Calculated properties

Task: estimate the DFT-HSE06 result for HfGeAs in #129 (remark: doubtful: it includes the strain energy of another functional's geometry).
Answer: ΔEf -0.7 eV/atom

Q: What does DFT-r2SCAN give for Ga₂Al₂BP₅ in #160 (using the Ga₂Al₂BAs₅ cell parameters) (remark: without LO-TO splitting)?
A: The highest Γ-point phonon frequency is 664 cm⁻¹.